First-principles data

- TiBr3Cl in P2: PBE+D3(BJ) TiCl4–TiBr4 mixing energy (P2/c endmembers as reference) 1.891 meV atom⁻¹